one Pb atom on free-standing monolayer 1T-PtS2 with one S vacancy in the upper face, where it lands from below
functional: r²SCAN+rVV10
Bader charge on the Pb atom: 1.01 e
local magnetic moment on the Pb atom from Hirshfeld partitioning: 0.00 μ_B
total magnetisation: 0.0 μ_B
distance of closest approach between Pb and S atoms: 2.65 Å
distance of closest approach between Pb and Pt atoms: 2.92 Å